We ran GGA-PBEsol on Ga5Al2P3Sb4 in R3m (at 4.5 GPa) and found that its volume per atom is 23 Å³/atom.